Simulation summary

Task: estimate the r2SCAN (VASP, unrelaxed) result for As for Si in the film (site 23, with 7 Ti and 2 Si as neighbours) at a contact of amorphous Ti0.50Si0.50 on Si, wide sample 7.
Answer: segregation energy relative to the bulk -0.17 eV and change in electron barrier height (ΔΦ_B,n) -0.004 eV

Q: What does r2SCAN (VASP, relaxed, cells: 2) give for the B-doped a-Ti0.50Si0.50/Si contact (wide sample 4, dopant on Si site 1 in the film, next to 2 Ti + 4 Si)?
A: The segregation energy relative to the bulk is -1.13 eV, the change in electron barrier height (ΔΦ_B,n) is 0.025 eV and the added volume ΔV from the dopant is -10.6 Å³.